{"compound": "ZnMgO2", "space_group": "Pmc21", "system": "Re substitutional on Zn (Re_{Zn}), an ordered alloy", "method": "r2SCAN", "remark": "the spin is unsure", "local moment on the Re atom (charge +2, in its PAW sphere) [μB]": 0.85, "local moment on the Re atom (charge 0, in its PAW sphere) [μB]": 2.41}